Q: What does rev-vdW-DF2 give for P in place of one N atom 4.3 Å below the TiN(100) surface (remark: this method missed its lab check on pure metals)?
A: The substitution energy (P taken from gaseous PH3 minus 3/2 H2, N returned to gaseous NH3 minus 3/2 H2) is 3.45 eV.

Q: What does ωB97M-V/SMD//B3LYP-D4 with no outer waters give for [NbO2(OH)3]2- (solvent: water) (distorted trigonal bipyramidal, singlet)?
A: The HOMO energy is -9.472 eV, the LUMO energy (may be a diffuse state) is 0.938 eV, the continuum solvation energy is -938.4 kJ/mol and the dipole moment (about the center of mass) is 3.93 D.

Task: estimate the RPBE ΔSCF on r2SCAN+rVV10 geometries result for an O atom (bonded to C; O-C 1.17 Å) of intact adsorbed CoCp(CO)2 on O-covered Ir(111) (0.25 ML, fcc sites, 2×2) (coverage 0.98 × 10¹⁴ cm⁻²) (remark: its lab check passed, but had no case like this; partly dissociated, with a bond stretched by over 18%; at best metastable, as a reacted form is lower; a bond of the surface opens).
Answer: core-level O 1s binding energy (from the Fermi level, calibrated to one measured line) 531.04 eV

Task: estimate the r2SCAN+rVV10 on rev-vdW-DF2 geometries result for an ordered monolayer of the thiol C4H10S (R-SH → RS* + H*, R = butyl, H* on a surface anion) on (001) face of bare monoclinic HfO2 (surface density 2.53 molecules per nm², 2 in each cell) (remark: not checked against measurements).
Answer: reaction energy per molecule (from the uncoated surface and the gas, negative if favourable) -2.11 eV